Computed values

neodymium-doped HfO$_2$ in the polar Pca2_1 phase, Nd on 6.25% of cation sites with compensating V_O on 1.56% of O sites, single-domain (001) epitaxial film at 0% in-plane biaxial strain, single Hf$_{30}$Nd$_2$O$_{63}$ SQS, 1 ∥ long axis, 3 ∥ polarization defined relative to the fluorite phase by GGA-PBEsol (remark: not checked against measurements) → elastic modulus C11 359 GPa, elastic modulus C22 369 GPa, elastic modulus C33 366 GPa, elastic modulus C23 124 GPa, elastic modulus C13 113 GPa, elastic modulus C12 142 GPa
polar orthorhombic (Pca21) Hf0.5Zr0.5O2 with Ti on 12.5% of the cation sites, (111) film at -2% biaxial strain, one quasi-random Hf14Zr14Ti4O64 cell, single domain, axis 1 the long one and 3 along the polarization as counted from fluorite by r²SCAN (remark: not checked against measurements) → elastic modulus C11 372 GPa, elastic modulus C22 403 GPa, elastic modulus C33 387 GPa, elastic modulus C23 128 GPa, elastic modulus C13 103 GPa, elastic modulus C12 145 GPa
Sn-substituted Pca2₁ ZrO$_2$, 6.25% of cation sites, single-domain (111) epitaxial film at 0% in-plane biaxial strain, single Zr$_{30}$Sn$_2$O$_{64}$ SQS, 1 ∥ long axis, 3 ∥ polarization defined relative to the fluorite phase by r²SCAN (remark: not checked against measurements) → elastic modulus C11 292 GPa, elastic modulus C22 373 GPa, elastic modulus C33 365 GPa, elastic modulus C23 114 GPa, elastic modulus C13 71 GPa, elastic modulus C12 108 GPa
lutetium-doped HfO$_2$ in the polar Pca2_1 phase, Lu on 6.25% of cation sites with compensating V_O on 1.56% of O sites, single-domain (111) epitaxial film at -2% in-plane biaxial strain, single Hf$_{30}$Lu$_2$O$_{63}$ SQS, 1 ∥ long axis, 3 ∥ polarization defined relative to the fluorite phase by r²SCAN (remark: not checked against measurements) → elastic modulus C11 421 GPa, elastic modulus C22 417 GPa, elastic modulus C33 414 GPa, elastic modulus C23 144 GPa, elastic modulus C13 138 GPa, elastic modulus C12 175 GPa